Simulation summary

Crystal  System  Functional  Remark  Initial-state chemical shift of the In 1s binding energy from its mean in the defect-free film [eV]  Initial-state contribution to the In 1s binding energy shift, referenced to the same atom with no defect present [eV]
amorphous In-Ga-Zn oxide (In:Ga:Zn = 10:1:1)  In atom (bonded to 5 O; 3.15 Å from the defect) at an O vacancy holding two H (charge 0; as two H on metals; the missing O was bonded to 2 In and 1 Ga; nearest metals In at 1.8 Å, In at 2.1 Å, Ga at 2.9 Å, In at 3.2 Å and In at 3.5 Å)  r²SCAN  not checked against measurements; a learned potential made the glass; with the core hole its sign may differ  0.19  -0.05